Simulation summary

compound  symmetry  case  functional  remark  net magnetic moment μ [μB/atom]
MnFePtCo5  Pmmm  -  DFT (PBE)  -  1.80
manganese ruthenium platinum carbide (Mn₆RuPtC₂)  P4/mmm  -  DFT-LDA  doubtful  0.62
GaS₂Se₂V  P2/m  -  PBE+D3(BJ)  -  0.06
rubidium lithium iron oxide (RbLi₂FeO₃)  Cmcm  -  PBE+U  -  0.00
CrS₂Se₄Ti₂  P3m1  -  hybrid DFT (HSE06)  -  0.25
KV3F10  P63mc  -  DFT (r2SCAN)  -  0.43
MnGeN2  P3m1  +2% biaxial strain in the (0001) plane, other dimensions held  DFT-LDA  not the ground state  0.60
CoNi3B2  Fmm2  +2% uniaxial strain along [001], other dimensions held  DFT (PBEsol)  -  0.12
potassium magnesium nickel fluoride (K₃MgNi₂F₉)  P4/mmm  -  DFT (r2SCAN)  -  0.00
rubidium chromium fluoride (Rb₂CrF₆)  Fm3̄m  +3% (001) biaxial strain, out-of-plane dimension fixed  DFT (PBE)  -  0.22
CoAg₂Cu intermetallic  P2/m  +1.6% (010) biaxial strain, out-of-plane dimension fixed  optB88-vdW  -  0.36
ReS₂Se₂Sn  P3m1  -  rev-vdW-DF2  -  0.14